{"compound": "ordered CGe₁.₅Si₁.₅", "space_group": "#8", "method": "PBE", "mean density of states in a window of roughly ±0.2 eV centred on EF [states/eV per atom]": 0.120}
{"compound": "Cu₄AuAgSn₄", "space_group": "#6", "method": "LDA", "mean density of states in a window of roughly ±0.2 eV centred on EF [states/eV per atom]": 0.349}
{"compound": "ordered W₀.₅Mo₀.₅", "space_group": "#40", "system": "uniaxially strained by +2.4% along [010], zero transverse strain", "method": "TPSS", "mean density of states in a window of roughly ±0.2 eV centred on EF [states/eV per atom]": 0.436}
{"compound": "AlGa3Bi4", "space_group": "P-43m", "system": "on the lattice of AlGa3Sb4", "method": "PBE", "remark": "doubtful", "mean density of states in a window of roughly ±0.2 eV centred on EF [states/eV per atom]": 0.048}
{"compound": "Mn₂Fe₅", "space_group": "#166", "system": "uniaxial [0001] strain of +1.5%", "method": "r²SCAN", "remark": "doubtful", "mean density of states in a window of roughly ±0.2 eV centred on EF [states/eV per atom]": 1.704}
{"compound": "Nb₅S₈", "system": "2D slab", "method": "PBE", "remark": "doubtful", "mean density of states in a window of roughly ±0.2 eV centred on EF [states/eV per atom]": 0.359}
{"compound": "LiCaAgAl", "space_group": "#216", "method": "PBEsol", "mean density of states in a window of roughly ±0.2 eV centred on EF [states/eV per atom]": 0.561, "Fermi velocity averaged over the Fermi surface [10⁵ m/s]": 4.639}
{"compound": "Hf₂ZrCN₂", "space_group": "#164", "method": "PBEsol", "mean density of states in a window of roughly ±0.2 eV centred on EF [states/eV per atom]": 0.275}
{"compound": "ordered TiCl₁.₅I₁.₅", "space_group": "#38", "method": "PBE+D3(BJ)", "remark": "doubtful", "mean density of states in a window of roughly ±0.2 eV centred on EF [states/eV per atom]": 0.571, "spin polarization P close to the Fermi level [%]": 49.65}
{"compound": "TaS2", "system": "sheet, +0.8% biaxial strain in its plane", "method": "PBEsol", "mean density of states in a window of roughly ±0.2 eV centred on EF [states/eV per atom]": 0.740, "total energy per atom referenced to zero strain [meV per atom]": 2.117, "average in-plane stress σ2D (+ tensile, − compressive) [N/m]": 1.280}
{"compound": "VMoSSe₃", "space_group": "#156", "method": "r2SCAN+rVV10", "mean density of states in a window of roughly ±0.2 eV centred on EF [states/eV per atom]": 0.077, "spin polarization P close to the Fermi level [%]": -46.52, "largest on-site spin moment [μ_B]": 1.066}
{"compound": "TiTaN2", "space_group": "P-3m1", "system": "at 15 GPa", "method": "PBE", "mean density of states in a window of roughly ±0.2 eV centred on EF [states/eV per atom]": 0.515, "Fermi velocity averaged over the Fermi surface [10⁵ m/s]": 3.721}
{"compound": "VWCN", "space_group": "#160", "method": "r2SCAN+rVV10", "mean density of states in a window of roughly ±0.2 eV centred on EF [states/eV per atom]": 0.430, "Fermi velocity averaged over the Fermi surface [10⁵ m/s]": 4.613}
{"compound": "TaCo", "space_group": "Pm-3m", "method": "PBE", "remark": "not the ground state; doubtful", "mean density of states in a window of roughly ±0.2 eV centred on EF [states/eV per atom]": 0.713}
{"compound": "CdSnP₂", "space_group": "#156", "method": "PBE", "mean density of states in a window of roughly ±0.2 eV centred on EF [states/eV per atom]": 0.132}
{"compound": "PtNiSi₂", "space_group": "#99", "system": "uniaxial [100] strain of +3%", "method": "r2SCAN+rVV10", "mean density of states in a window of roughly ±0.2 eV centred on EF [states/eV per atom]": 0.247, "Fermi velocity averaged over the Fermi surface [10⁵ m/s]": 5.767, "total energy per atom referenced to zero strain [meV per atom]": 3.131, "axial stress under uniaxial loading (tensile positive) [GPa]": 2.681}